Simulation summary

[r2SCAN+rVV10] MgMn2Rh3 (P4/mmm), (110) surface, 8.5 Å film: magnetic moment per atom = 1.48 Bohr magnetons per atom
[vdW-DF2] Cr2MnZnF8 (C2/m, No. 12) (remark: not the ground state): magnetic moment per atom = 1.08 Bohr magnetons per atom
[hybrid DFT (HSE06)] Ba3IrO7 (P4/mbm), (100) surface, 3.9 Å film: magnetic moment per atom = 0.09 Bohr magnetons per atom
[DFT (PBEsol)] AcCuTeO6 (P312), (11-20) surface, 7.8 Å film: magnetic moment per atom = 0.00 Bohr magnetons per atom
[DFT (PBEsol)] MgSc2Mn (P4/mmm, No. 123), (110)-oriented surface, 4.5 Å slab: magnetic moment per atom = 0.51 Bohr magnetons per atom
[rev-vdW-DF2] VSn2TaTe8 (P2/m): magnetic moment per atom = 0.07 Bohr magnetons per atom
[hybrid DFT (HSE06)] MgSc2MnO6 (R-3, No. 148), (11-20)-oriented surface, 7.9 Å slab: magnetic moment per atom = 0.30 Bohr magnetons per atom
[DFT (r2SCAN)] K2MoCl4Br2 (C2/m): magnetic moment per atom = 0.22 Bohr magnetons per atom
[DFT (LDA)] Rh4CoAl5 (P4/mmm, No. 123), (101)-oriented surface, 11.6 Å slab: magnetic moment per atom = 0.00 Bohr magnetons per atom
[DFT (r2SCAN)] wolframite-type FeMoO4 (P2/c), (001) surface, 7.3 Å film: magnetic moment per atom = 0.67 Bohr magnetons per atom
[r2SCAN+rVV10] FeCoPt6Cu8 (P-1): magnetic moment per atom = 0.34 Bohr magnetons per atom
[DFT (PBEsol)] NaPrS2 (Fddd, No. 70): magnetic moment per atom = 0.50 Bohr magnetons per atom
[DFT (LDA)] TiMnFeAl (F-43m): magnetic moment per atom = 0.50 Bohr magnetons per atom
[BLYP] Cu4MnSe4 (I-42m, No. 121), (001)-oriented surface, 5.6 Å slab: magnetic moment per atom = 0.33 Bohr magnetons per atom
[HISS] Ni8N (Fm-3m), (111) surface, 12.3 Å film: magnetic moment per atom = 0.69 Bohr magnetons per atom
[hybrid DFT (HSE06)] Ni10HgAu (C2/m, No. 12) (remark: doubtful: the cell isn't fully relaxed): magnetic moment per atom = 0.73 Bohr magnetons per atom